ωB97M-V//ωB97X-D3(BJ) predicts that the gas-phase dissociative ionization e⁻ + MgEt(OH) → Mg(OH) + C2H5⁺ + 2 e⁻ (remark: not checked against measurements) has a 0 K thermochemical threshold energy of 10.50 eV. ωB97M-V//ωB97X-D3(BJ) gives the gas-phase dissociative ionization e⁻ + ZnMe(SiH3) → ZnMe + SiH3⁺ + 2 e⁻ (remark: not checked against measurements) a 0 K thermochemical threshold energy of 11.00 eV. r2SCAN-D4//ωB97X-D3(BJ) gives the fragmentation of gaseous Si(SiH3)F2 into SiF2 and SiH3⁻ upon electron capture (remark: not checked against measurements) a 0 K thermochemical threshold energy of 0.11 eV. CCSD(T)//ωB97X-D3(BJ) gives the gas-phase dissociative ionization e⁻ + nPrCHO → nPr + HCO⁺ + 2 e⁻ (parent molecule: butanal) a 0 K thermochemical threshold energy of 11.65 eV. PBE0-D3(BJ)//ωB97X-D3(BJ) gives the gas-phase dissociative ionization e⁻ + Ir(MeCp)(cod) → Ir(MeCp)⁺ + cod + 2 e⁻ (cod: 1,5-cyclooctadiene) (remark: not checked against measurements) a 0 K thermochemical threshold energy of 11.58 eV. PBE0-D3(BJ)//ωB97X-D3(BJ) predicts that the gas-phase dissociative ionization e⁻ + Mo(PhEt) → Mo + PhEt⁺ + 2 e⁻ (PhEt: ethylbenzene) (remark: not checked against measurements) has a 0 K thermochemical threshold energy of 9.50 eV. r2SCAN-D4//ωB97X-D3(BJ) predicts that the OsO + O⁻ channel of DEA to gaseous OsO2 (remark: not checked against measurements; a ground state's spin is unsure; lacks the spin-orbit correction) has a 0 K thermochemical threshold energy of 5.36 eV. CCSD(T)//ωB97X-D3(BJ) predicts that F⁺ fragment ion production via e⁻ + MnOF → MnO + F⁺ + 2e⁻ in the gas phase (remark: not checked against measurements) has a 0 K thermochemical threshold energy of 22.20 eV. CCSD(T)//ωB97X-D3(BJ) predicts that the gas-phase electron-impact dissociative ionization e + CuHCl → CuCl⁺ + H + 2e (remark: not checked against measurements) has a 0 K thermochemical threshold energy of 11.52 eV. CCSD(T)//ωB97X-D3(BJ) gives the gas-phase dissociative electron attachment e⁻ + tBuBr → CH3CBr(CH2)CH3 + H⁻ (parent molecule: tert-butyl bromide) (remark: not checked against measurements) a 0 K thermochemical threshold energy of 3.52 eV. ωB97M-V//ωB97X-D3(BJ) gives the gas-phase dissociative electron attachment e⁻ + InCl2(AsH3) → InCl(AsH3)⁻ + Cl (remark: not checked against measurements) a 0 K thermochemical threshold energy of 1.64 eV. CCSD(T)//ωB97X-D3(BJ) predicts that the gas-phase ion-pair formation e⁻ + MnI(CO) → MnI⁻ + CO⁺ + e⁻ (remark: not checked against measurements; spin-contaminated) has a 0 K thermochemical threshold energy of 12.80 eV. CCSD(T)//ωB97X-D3(BJ) gives the Mn⁺ + Cl⁻ ion-pair channel in gas-phase electron–MnCl collisions (remark: not checked against measurements) a 0 K thermochemical threshold energy of 7.34 eV. r2SCAN-D4//ωB97X-D3(BJ) gives the gas-phase electron-impact dissociative ionization e + InI2 → InI⁺ + I + 2e (remark: not checked against measurements) a 0 K thermochemical threshold energy of 9.90 eV. ωB97M-V//ωB97X-D3(BJ) predicts that gas-phase CF3⁺ production via e⁻ + CF3OH → CF3⁺ + OH + 2e⁻ (parent molecule: trifluoromethanol) has a 0 K thermochemical threshold energy of 13.82 eV. PBE0-D3(BJ)//ωB97X-D3(BJ) predicts that the gas-phase dissociative ionization e⁻ + Sb(NMe2)3 → Sb(NMe2)2⁺ + NMe2 + 2 e⁻ (remark: not checked against measurements) has a 0 K thermochemical threshold energy of 8.21 eV.